Computed values

* clean W(110) surface, C atom (bonded to 2 H and 2 C; C-C 1.51 to 1.52 Å) of intact adsorbed BuSH, at a coverage of 0.88/nm²: RPBE ΔSCF on r2SCAN+rVV10 geometries (remark: its lab check passed, but had no case like this; at best metastable, as a reacted form is lower) C 1s binding energy (referenced to the Fermi level, calibrated to one measured line) 284.93 eV
* InAl3As4 (P-43m), Na on In's site, an ordered alloy: DD-RSH-CAM distance between Na and its nearest neighbor As in the 0 charge state 2.70 Å, off-centre displacement of the Na atom at charge 0 0.26 Å, distance between Na and its nearest neighbor As in the -1 charge state 2.66 Å, off-centre displacement of the Na atom at charge -1 0.21 Å